Task: estimate the PBEsol result for tetragonal GaAuSeTe [No. 123].
Answer: ΔHf -0.1 eV/atom

Q: What does PBEsol give for monoclinic SnSi2O6 [No. 5] (under biaxial strain of -2.4% in the (100) plane)?
A: The conduction-band effective mass is 0.55 m_0.

Q: What does PBEsol give for cubic Mn4AlLiSe8 [No. 216] (remark: not the ground state)?
A: The total magnetic moment per atom is 1.0 μB per atom.

In experiments on LiNbO3 (R3c), the formation enthalpy is -1338 kJ/mol.
Task: estimate the r²SCAN result for ferroelectric lithium metaniobate (initial symmetry: Cc (No. 9)).
Answer: ΔHf -2.8 eV/atom

Q: What does PET-MAD-S 1.6 (machine-learned potential) give for ScInN2 [P4/mmm] (remark: without LO-TO splitting)?
A: The maximum zone-center phonon frequency (no LO-TO splitting) is 519 cm⁻¹.

Task: estimate the r²SCAN result for orthorhombic Ti2NbHfSi4 [No. 47] (external pressure of 2.5 GPa).
Answer: first-shell Si bond distance (max.) 2.974 Å and dilatation ΔV/V -1.919 %

Q: What does PET-OMat-S (machine-learned potential) give for hexagonal Ti3P2S3 [No. 189]?
A: The ΔHf is -0.9 eV/atom.

Task: estimate the PET-OMat-S (machine-learned potential) result for monoclinic MoTiZr2Si8 [No. 3].
Answer: bulk modulus B0 141 GPa

Q: What does PBEsol give for rock-salt BaO [Fm-3m]?
A: The orientationally averaged effective hole mass (harmonic average) is 0.961 m_0.

Task: estimate the HSE06 result for Zn2SSe [P3m1].
Answer: calculated minimum direct band gap 2.737 eV

Task: estimate the r²SCAN result for orthorhombic Zr2ScKO6 [No. 38].
Answer: calculated energy gap 3.9 eV

Task: estimate the PBEsol result for rhombohedral Ti3WC4 [No. 166] (under biaxial strain of -1% in the (0001) plane).
Answer: a 3.009 Å, c 30.12 Å, calculated density 7.920 g cm⁻³, mean nearest-neighbour (NN) spacing 2.138 Å, shortest C–neighbor distance in the first coordination shell 2.128 Å and first-shell C bond distance (max.) 2.153 Å

Q: What does PBE give for trigonal Al3PAs2 [No. 156]?
A: The calculated minimum direct band gap is 1.998 eV.

Q: What does PBEsol give for TiSiO4 [P21/c]?
A: The calculated density is 4.278 g cm⁻³, the mean nearest-neighbour (NN) spacing is 1.802 Å, the a is 5.219 Å, the lattice parameter b is 4.387 Å, the c is 5.162 Å and the β (conventional cell) is 113.2 degrees.

Q: What does PET-MAD-S 1.6 (machine-learned potential) give for trigonal ordered Ga0.5Al1.5BN3 [No. 156]?
A: The lowest q = 0 optical phonon frequency ν_opt (minus sign if imaginary) is 106.6 cm⁻¹.

Q: What does PBEsol give for cubic Rb2SbNbO6 [No. 225]?
A: The static dielectric constant ε0 is 25.

Q: What does PBE give for Hf3N2O3 [Cmcm] (at 4 GPa)?
A: The first-shell Hf bond distance (max.) is 2.295 Å and the dilatation ΔV/V is -2.067 %.

Task: estimate the r²SCAN result for tetragonal SiS2 [I-42d] (+1.6% biaxial strain in the (001) plane).
Answer: calculated minimum direct band gap 3.764 eV

Task: estimate the PBE result for monoclinic ordered Hf0.5Ti0.5I4 [No. 3] (uniaxial [100] strain of +1%, laterally clamped).
Answer: orientationally averaged effective hole mass (harmonic average) 0.669 m_0

Task: estimate the rev-vdW-DF2 result for monoclinic Bi2NbAlCl2 [No. 10].
Answer: cell volume per atom 26 Å³/atom

Q: What does r²SCAN give for rhombohedral AlBN2 [No. 160] (under biaxial strain of -1% in the (0001) plane)?
A: The calculated energy gap is 3.7 eV.

Task: estimate the PBEsol result for rhombohedral CoRu [No. 166].
Answer: calculated density 11.12 g cm⁻³, mean nearest-neighbour (NN) spacing 2.549 Å, a 2.583 Å, c 12.40 Å and ⟨d⟩ from the Co site to its 12 NNs 2.566 Å

Task: estimate the r²SCAN result for monoclinic ordered Hf0.5Zr0.5GeO4 [No. 3].
Answer: shortest Hf–neighbor distance in the first coordination shell 2.016 Å and first-shell Hf bond distance (max.) 2.158 Å

Q: What does PET-OMat-S (machine-learned potential) give for orthorhombic NiPdGeSi [No. 31]?
A: The cell volume per atom is 14 Å³/atom.